Task: estimate the HSE06 result for a (110) film of MgIr4 (about 13 Å thick ({210} on the underlying cubic axes), with Ru for the outermost Ir).
Answer: density of states within about 0.2 eV of the Fermi energy 0.668 states/eV per atom